Computed values

Calculations on the (110) face of AlCoIrTi in P4mm (10.6 Å thin film) with SG4 (remark: doubtful: it includes the strain energy of another functional's geometry) yield a surface energy γ of 1.95 J m-2.
Calculations on the (010) surface of Cd4HgTe5 in Cm (6.9 Å film) with WC (remark: doubtful: it includes the strain energy of another functional's geometry) yield a surface energy γ of 0.30 J m-2.
With HSE12, we obtain for the (100) surface of LaPdAuGe2 in P4/nmm (8.8 Å film) (remark: doubtful: it includes the strain energy of another functional's geometry) a surface energy γ of 1.18 J m-2.
With SevenNet-l3i5 (machine-learned potential), we obtain for the (010) face of GaIn2Mg3 in Cmmm (20.4 Å thin film) a surface energy γ of 0.46 J m-2.
Calculations on the (110) surface of HfZrCSi in P4/mmm (7.5 Å film) with MS-B86bl (remark: doubtful: it includes the strain energy of another functional's geometry) yield a surface energy γ of 0.92 J m-2.
With PET-OMAD-S (machine-learned potential), we obtain for the (100) face of AlGaAg2Y in P4/nmm (8.3 Å thin film) a surface energy γ of 1.23 J m-2.
Calculations on the (001) surface of Na3ScF6 in P21/c (12.2 Å film) with PET-MAD-S 1.6 (machine-learned potential) yield a surface energy γ of 0.55 J m-2.
With HISS, we obtain for the (100) surface of Pd5Ag2 in C2/c (12.3 Å film) (remark: doubtful: it includes the strain energy of another functional's geometry) a surface energy γ of 1.51 J m-2.
Calculations on the (001) face of TlK2Cl3 in Immm (20.0 Å thin film) with r²SCAN+D3(BJ)-ATM yield a surface energy γ of 0.36 J m-2.
Calculations on the (100) face of Pd3PtP in C2/m (10.9 Å thin film) with DFT (r2SCAN) yield a surface energy γ of 1.48 J m-2.
With hybrid DFT (HSE06), we obtain for the (100) face of Sn2IrRhBa in P4/nmm (9.2 Å thin film) (remark: doubtful: it includes the strain energy of another functional's geometry) a surface energy γ of 0.90 J m-2.
With DFT (PBEsol), we obtain for the (001) surface of HfPdAu2 in Pmmn (20.0 Å film) a surface energy γ of 1.56 J m-2.
With DFT (PBEsol), we obtain for the (10-10) face of TlRbI2 in R-3m (4.3 Å thin film) a surface energy γ of 0.18 J m-2.
With BEEF-vdW, we obtain for the (110) face of Al2Co3Ti5 in P4/mmm (8.1 Å thin film) (remark: doubtful: it includes the strain energy of another functional's geometry) a surface energy γ of 1.83 J m-2.
Calculations on the (11-20) surface of CoPdNi4 in P3m1 (3.8 Å film) with SevenNet-0 (machine-learned potential) yield a surface energy γ of 2.06 J m-2.
Calculations on the (010) face of Ag2GeS2Te in Imm2 (11.9 Å thin film) with PBEsol+D3(BJ) (remark: doubtful: it includes the strain energy of another functional's geometry) yield a surface energy γ of 0.54 J m-2.
With DFT (r2SCAN), we obtain for the (100) face of Al2CaTe4 in P4/nbm (8.0 Å thin film) a surface energy γ of 0.16 J m-2.
With MEAM (force field), we obtain for the (010) face of Fe3Cr5 in Cmmm (3.9 Å thin film) a surface energy γ of 2.24 J m-2.
Calculations on the (110) surface of BiNbO4 in Cmc21 (7.6 Å film) with SevenNet-0 (machine-learned potential) (remark: doubtful) yield a surface energy γ of 0.38 J m-2.
With r²SCAN+D3(BJ)-ATM, we obtain for the (10-10) surface of BaO in P63/mmc (7.8 Å film) a surface energy γ of 0.56 J m-2.
Calculations on the (100) surface of FeCoPtNi in I-4m2 (3.7 Å film) with MS-B86bl (remark: doubtful: it includes the strain energy of another functional's geometry) yield a surface energy γ of 2.31 J m-2.
Calculations on the (100) face of Ni2Pt3Co3 in Immm (3.6 Å thin film) with hybrid DFT (HSE06) (remark: doubtful: it includes the strain energy of another functional's geometry) yield a surface energy γ of 1.83 J m-2.
With DFT (r2SCAN), we obtain for the (10-10) surface of La6IrSn2 in P-62m (7.3 Å film) a surface energy γ of 0.87 J m-2.
Calculations on the (100) surface of AgCu7 in I4/mmm (5.5 Å film) with MACE-MPA-0 (machine-learned potential) yield a surface energy γ of 1.25 J m-2.
With DFT (r2SCAN), we obtain for the (010) face of Au2Ca3Sr4 in C2/m (4.1 Å thin film) a surface energy γ of 0.44 J m-2.
With MACE-MPA-0 (machine-learned potential), we obtain for the (110) face of Mn4WTi5 in P4/mmm (4.2 Å thin film) a surface energy γ of 2.10 J m-2.
With DFT (PBEsol), we obtain for the (010) surface of Rb2Cu2ZrS4 in C2/m (7.6 Å film) a surface energy γ of 0.52 J m-2.
With DFT (r2SCAN), we obtain for the (10-11) face of Zn2Cu2PdTi2 in R-3m (3.6 Å thin film) (remark: doubtful) a surface energy γ of 1.78 J m-2.
Calculations on the (010) face of IrCaO4 in P21/c (10.3 Å thin film) with MACE-MPA-0 (machine-learned potential) yield a surface energy γ of 0.74 J m-2.
With DFT (r2SCAN), we obtain for the (010) face of NbTa2AsP2 in Amm2 (14.9 Å thin film) a surface energy γ of 2.67 J m-2.
With r²SCAN+D3(BJ), we obtain for the (100) face of CuLi5O4 in P-1 (13.2 Å thin film) a surface energy γ of 0.96 J m-2.
With r²SCAN+D4, we obtain for the (11-20) face of AlGa2BAs4 in R3m (5.8 Å thin film) a surface energy γ of 0.78 J m-2.